First-principles data

We ran DFT (r2SCAN) on TaMo3N4 (space group #166) and found that its mean atomic volume is 10.3 A^3/atom.